monoclinic digallium triselenide, based on the r2SCAN crystal structure
functional: G0W0 and the Wannier-Mott model, for the lowest exciton, which may be dark or indirect
remark: with the binding by the Wannier–Mott model
calculated E<sub>g</sub> (optical): 2.41 eV
expt.: band gap 2.04 eV (β, 77 K, indirect, electroabsorption)